Simulation summary

TiSnSb [Fddd]; GGA-PBEsol; formation energy per atom -0.40 eV atom⁻¹
CuBC4N4 [P-43m, no. 215]; Boltzmann equation in r²SCAN; average phonon linewidth-to-frequency ratio at room temperature from the Boltzmann transport equation with r2SCAN 11.80 %